Computed values

Sr$_{2}$CaCu in P4mm, no. 99 | MS-B86bl | E$_{f}$ 0.1 eV atom⁻¹
ZrNb$_{3}$CN$_{3}$ in Amm2, no. 38 | DFT-r2SCAN | E$_{f}$ -1.2 eV atom⁻¹
Nb$_{4}$ZnC$_{2}$S in P-6m2, no. 187 | SevenNet-0 (machine-learned potential) | E$_{f}$ -0.6 eV atom⁻¹
Rh$_{2}$PtCoAl$_{4}$ in R-3m, no. 166 | DFT-r2SCAN | E$_{f}$ -1.0 eV atom⁻¹
Sn$_{2}$GePb$_{5}$ in R3m, no. 160 | TM (remark: doubtful: it includes the strain energy of another functional's geometry) | E$_{f}$ 0.4 eV atom⁻¹
IrAlF6 in R-3 | DFT-HSE06 | E$_{f}$ -2.6 eV atom⁻¹
MgSnS$_{3}$ in Pnma, no. 62 | DFT-r2SCAN | E$_{f}$ -0.8 eV atom⁻¹
Ag$_{3}$TaS$_{3}$Te in R3m, no. 160 | DFT-PBEsol | E$_{f}$ -0.4 eV atom⁻¹
ordered In$_{0.25}$Al$_{0.75}$P$_{0.25}$Sb$_{0.75}$ in R3m, no. 160 | DFT-HSE06 | E$_{f}$ -0.3 eV atom⁻¹
Ta$_{2}$ZrN$_{3}$ in Ima2, no. 46 | DFT-HSE06 (remark: doubtful: it includes the strain energy of another functional's geometry) | E$_{f}$ -1.4 eV atom⁻¹
SnPb$_{3}$STe$_{3}$ in Pmm2, no. 25 | optB88-vdW (remark: doubtful: it includes the strain energy of another functional's geometry) | E$_{f}$ -0.4 eV atom⁻¹
Hf$_{2}$WS$_{3}$Se$_{3}$ in P3m1, no. 156 | r2SCAN+rVV10 | E$_{f}$ -1.2 eV atom⁻¹
Ni2AuSn in Fm-3m | DFT-r2SCAN | E$_{f}$ -0.1 eV atom⁻¹
Mo4STe7 in P3m1 | r2SCAN+rVV10 | E$_{f}$ -0.4 eV atom⁻¹
MgSc$_{2}$GeO$_{6}$ in R-3, no. 148 | DFT-PBEsol | E$_{f}$ -2.8 eV atom⁻¹
ZrCuPdAl in F-43m, no. 216 | DFT-PBEsol | E$_{f}$ -0.6 eV atom⁻¹
Sc$_{2}$Pd$_{3}$Sn$_{2}$ in R3m, no. 160 | DFT (LDA) | E$_{f}$ -0.9 eV atom⁻¹
Al$_{2}$GaPO$_{7}$ in Cm, no. 8 | BEEF-vdW | E$_{f}$ -2.6 eV atom⁻¹
Ba$_{2}$AuSb in Fm-3m, no. 225 | DFT-PBEsol | E$_{f}$ -0.9 eV atom⁻¹
In$_{2}$SiBi$_{2}$ in C2/m, no. 12 | DFT-PBEsol | E$_{f}$ 0.2 eV atom⁻¹
Ru$_{3}$Pd$_{3}$Ge$_{2}$Si in Amm2, no. 38 | DFT-r2SCAN | E$_{f}$ -0.3 eV atom⁻¹
SrMgIrGa in R3m, no. 160 | DFT-HSE06 | E$_{f}$ -0.4 eV atom⁻¹
Ga$_{3}$BN$_{2}$P$_{2}$ in P-4m2, no. 115 | DFT-r2SCAN | E$_{f}$ -0.4 eV atom⁻¹
Ga$_{5}$PBi$_{3}$Sb in R3m, no. 160 | DFT-HSE06 | E$_{f}$ -0.1 eV atom⁻¹
ordered Cs$_{0.2}$Na$_{0.8}$Cl in Immm, no. 71 | DFT-r2SCAN | E$_{f}$ -2.0 eV atom⁻¹
NaC$_{2}$O$_{2}$ in C2/m, no. 12 | DFT (LDA) (remark: doubtful: it relaxed to a cell whose proportions differ from the given one's by over 8%) | E$_{f}$ -1.1 eV atom⁻¹
CsK$_{2}$Cl$_{3}$ in P-3m1, no. 164 | WC | E$_{f}$ -2.2 eV atom⁻¹
TaNi2 in I4/mmm | RPA@r2SCAN | E$_{f}$ -0.3 eV atom⁻¹
Ti$_{4}$CuInC$_{2}$ in P-6m2, no. 187 | MS-B86bl | E$_{f}$ -0.6 eV atom⁻¹
AgInAu in Ima2 | DFT-HSE06 (remark: doubtful: it includes the strain energy of another functional's geometry) | E$_{f}$ -0.1 eV atom⁻¹
Rb$_{4}$PbP$_{2}$ in R-3m, no. 166 | DFT-r2SCAN | E$_{f}$ -0.2 eV atom⁻¹
ordered BiSbSe$_{0.5}$Te$_{2.5}$ in C2/m, no. 12 | r2SCAN+D3(BJ) | E$_{f}$ -0.2 eV atom⁻¹